{"formula": "an As dangling bond (backed by one Al, one Ga and one In) near the interface of Al2O3 on As-terminated In0.5Ga0.5As(001)", "case": "1.1 Å into the In0.5Ga0.5As from interface 1, the upper As-terminated (001) face of In0.5Ga0.5As against Al2O3, total charge 0, reaction: As-H + H′2 → As-H′ + HH′", "xc": "DFT-HSE06", "remark": "one path at one site in one model; an end point may not be fully relaxed; more than one step, with one saddle converged; not checked against measurements", "energy of the activated complex (ref. charge-neutral passivated site alone and free H₂) [eV]": 1.41}
{"formula": "DB_Si (back-bonded to 1 Ge + 1 O + 1 Si) in the near-interface region of SiO₂/Si₀.₅Ge₀.₅(001) with Si₀.₅Ge₀.₅ strained in plane to Si", "case": "0.7 Å into the Si0.5Ge0.5 from interface 2, total charge 0, reaction: Si-H + H′2 → Si-H′ + HH′", "xc": "DFT-r2SCAN", "remark": "one path at one site in one model; the same calculation in HSE06 missed its lab check", "energy of the activated complex (ref. charge-neutral passivated site alone and free H₂) [eV]": 2.24}
{"formula": "undercoordinated Si atom with three C neighbours near the interface of 4H-SiC/SiO₂ on the polar faces of the 4H-SiC", "case": "0.8 Å into the 4H-SiC from interface 1, the Si face, (0001), of 4H-SiC against SiO2, total charge 0, reaction: Si-H + H′2 → Si-H′ + HH′", "xc": "RPBE", "remark": "one path at one site in one model; an end point may not be fully relaxed; the same calculation in HSE06 missed its lab check", "energy of the activated complex (ref. charge-neutral passivated site alone and free H₂) [eV]": 2.93}